Calculations on a Si atom (bonded to 3 H and N) of intact adsorbed SiH3(NMe2) on Ru(0001)-(2×2) with 0.25 ML of O in hcp sites (adsorption density 0.99 nm⁻²) with RPBE ΔSCF on r²SCAN+rVV10 geometries (remark: its lab check passed, but had no case like this; at best metastable, as a reacted form is lower) yield a Si 2p3/2 binding energy (referenced to the Fermi level, calibrated to one measured line) of 100.81 eV. Calculations on N segregant at the Ti-terminated Rh(111)/TiN(111) coincidence interface (most stable site, solute coverage 1 atom per 1.00 nm², 16:13 coincidence cell, 13.9° rotation, TiN strained -0.4% and -0.4%) with r²SCAN (remark: an idealized interface, with no sites tried inside the TiN) yield a d_min(N-Rh) at the N solute of 2.00 Å, a d_min(N-Ti) at the N solute of 2.11 Å, a N solute charge from Bader analysis of -1.28 e and a Voronoi volume of the N solute of 9.2 Å3. With ωB97M-V with measured sublimation enthalpies and rev-vdW-DF2's formation energy of the solid, we obtain for the reaction 3 Ni(CH2CHCH2)2(g) + H2(g) + SiH4(g) → Ni3Si(s) + 6 CH3CHCH2(g) (remark: this method missed its lab check) a heat of reaction at 298 K (ΔH) of -8.88 eV. Calculations on the reaction Si3H8(g) + H* → SiH3* + Si2H6(g) (exchange with a surface group; the molecule's Si atom gives one of its own H atoms to the leaving group, and takes the surface's) at a surface Si atom on H-covered Si(001)-2×1, strained by +1.5% in its plane (2.44 nm² cell) with rev-vdW-DF2//r²SCAN+rVV10 (remark: not checked against measurements) yield an adsorption energy before reaction (negative if bound) of -0.47 eV, an E_rxn (separated products vs. separated reactants) of -0.26 eV, a reaction energy excluding product desorption (separated reactants to adsorbed products) of -0.51 eV and a desorption energy of the volatile product of 0.25 eV. With r²SCAN, we obtain for a Ga atom (bonded to 4 O; 2.85 Å from the defect) at interstitial H (charge +1; as a hydroxyl; nearest metals Ga at 2.3 Å, In at 2.7 Å, In at 2.8 Å, Ga at 2.8 Å and In at 3.0 Å) in amorphous form of InGaZnO4 (remark: not checked against measurements; a learned potential made the glass; without the cell's charged background, about 0.2 eV higher per unit of positive charge; with the core hole its sign may differ) a ΔEB(Ga 1s, initial state) with respect to the pristine-film Ga average of 0.26 eV and a ΔEB(Ga 1s, initial state) with respect to the same site in the defect-free cell of 0.21 eV. Calculations on the gas-phase DI process e⁻ + SiCl(OH) → 2e⁻ + SiCl⁺ + OH with B2GP-PLYP-D3(BJ)//ωB97X-D3(BJ) (remark: not checked against measurements) yield an Eth (thermochemical, 0 K) of 12.54 eV. Calculations on Zr at the Σ17 (530)[001] symmetric tilt grain boundary in bcc Mo (one solute atom per 0.87 nm²) with GGA-PBEsol (remark: only its sign in r2SCAN was checked against measurements) yield a Δ(2γ_int) per solute atom in the Rice-Wang model, solute at its most stable site on either fracture surface (negative = embrittling) of -0.60 eV. Calculations on the reaction Al(CH3)3(g) → Al(CH3)2* + CH3* (dissociative adsorption; Al(CH3)2 goes to the As atom and CH3 to the In atom) at two bonded surface atoms (bare In and bare As) on clean InAs (110) (in-plane supercell area 1.57 nm²) with transition-state theory on r²SCAN+rVV10 (remark: this method missed its lab check on barriers) yield a base-10 logarithm of the per-site rate (s⁻¹, per free site) of barrier crossing from the gas at 1 Torr and 400 °C of 4.6, a base-10 logarithm of the per-site rate (s⁻¹, per free site) of barrier crossing from the gas at 1 Torr and 550 °C of 3.8, a base-10 logarithm of the per-site rate (s⁻¹, per free site) of barrier crossing from the gas at 1 Torr and 700 °C of 3.3, a log k (base 10, s⁻¹) referenced to the adsorbed state, T = 400 °C of 8.8, a log k (base 10, s⁻¹) referenced to the adsorbed state, T = 550 °C of 9.5 and a log k (base 10, s⁻¹) referenced to the adsorbed state, T = 700 °C of 10.1.